DFT results

- dimerized Si(100) (2×1) with a single F chemisorbed on every dimer atom, one impact of a neutral 15 eV Ar atom, incident along the normal, aimed at a point 0.1 Å from the highest Si atom, on a line that passes 0.59 Å from F 1.5 Å above the top and 0.10 Å from Si at the top, slab at 0 K: PBEsol on r²SCAN geometries (remark: not checked against measurements; one trajectory, not a mean) permanent energy change of the relaxed substrate and any sputtered or scattered species at rest, referenced to the unbombarded substrate and free projectile 2.55 eV
- tantalum trialuminide (space group No. 139), substitutional Ta on the Al sublattice paired with a single Al vacancy, tetragonal D0_22-ordered, space group I4/mmm (No. 139): r²SCAN + transition-state theory with r²SCAN vibrations (remark: this method missed its lab check on diffusion in compounds) log10(D_defect,c / cm² s⁻¹) at 300 °C -18.3
- ordered In0.125Al0.875N (space group No. 8), ruthenium replacing aluminum, atomically ordered alloy, substitution at the 4b Wyckoff site, 4 neighbouring N atoms, average site–N distance 1.90 Å: r²SCAN with HSE06 band edges (remark: less sure for a partly filled d or f shell; the host's gap may be too narrow) double donor level (+1/+2) above E_v 1.06 eV, double donor level (+1/+2) below E_c 3.47 eV, donor level (0/+1) above E_v 2.61 eV, donor level (0/+1) below E_c 1.92 eV, acceptor level (-1/0) above E_v 3.38 eV, acceptor level (-1/0) below E_c 1.15 eV
- polar orthorhombic (Pca21) Hf0.5Zr0.5O2 with V on 12.5% of the cation sites and compensating vacancies on 3.12% of the cation sites, stress-free, one quasi-random Zr14Hf13V4O64 cell: r²SCAN+rVV10 mean Born charge of vanadium 5.27 e, mean Born charge of hafnium 5.38 e, mean Born charge of zirconium 5.37 e, mean Born charge of oxygen -2.60 e
- hydroxylated bixbyite In2O3(111) with a bridging OH coverage of 3.4 per nm², in which 0.6 OH per nm² have been replaced by Cl, A = 1.78 nm² per surface cell: r²SCAN+rVV10 (remark: from a provisional projection) arithmetic mean of the Cl-In ICOHP over added Cl atoms bonded to 2 In -2.74 eV, average Cl–In ICOBI of added Cl atoms coordinated to 2 In 0.38
- two-atom system of uncharged Co and Ru in free space, lowest state found, head-on (180° c.m. scattering), c.m. energies: scalar-relativistic MP2 (remark: not checked against measurements; less sure, as one determinant describes the pair poorly) distance of closest approach r_0 at E = 100 eV 1.005 angstrom, distance of closest approach r_0 at E = 300 eV 0.802 angstrom
- hydroxylated β-Ga2O3(010) with 5.8 terminal and 5.8 bridging OH/nm², reaction O-H* + SnI4 → O-SnI3* + HI (first ligand exchange), lateral cell area of 1.37 nm²: r²SCAN+rVV10 zero-point correction to the activation barrier (from an intermediate) -0.14 eV, ZPE correction to the transition state energy, referenced to the separated reactants -0.12 eV, ΔZPE_ads before reaction 0.01 eV, zero-point energy correction to the reaction energy from the separated reactants to the separated products -0.16 eV
- O⁺ fragment ion production via e⁻ + InOI → InI + O⁺ + 2e⁻ in the gas phase: ωB97M-V//ωB97X-D3(BJ) (remark: not checked against measurements) 0 K thermochemical threshold energy 16.01 eV